compound & space group & theory & volume [Å³/atom] \\
\hline
RhPd & R-3m & HISS & 14.1 \\
AgOSeY & P4/nmm, tetragonal & GGA-PBEsol & 17.6 \\